Formula  Method  Remark  Result
chalcopyrite AgGaTe₂(110)/cubic BaF₂(110) heterostructure  r²SCAN+rVV10 with HSE06 band edges  -  barrier height for holes going from the film to the substrate 4.92 eV; barrier height for electrons going from the substrate to the film -2.86 eV
Al0.1875Ga0.8125N/In0.1875Al0.8125N on GaN(10−10)  HSE06 with spin–orbit coupling  this method failed a lab check: barrier for holes  barrier height for holes going from the first layer to the second layer 0.0449 eV
tetragonal Hf₃Te₂(001) on top of cubic CaO(100)  r²SCAN+rVV10  -  shortest nearest-neighbour distance across the interface 3.48 Å; interface dipole Δ 0.300 eV
cubic CeO₂(111) on top of wurtz-kesterite Ag₂ZnSiS₄(010)  r²SCAN+rVV10  -  interface separation energy 0.792 J/m^2; shortest nearest-neighbour distance across the interface 1.94 Å; interface dipole Δ -1.03 eV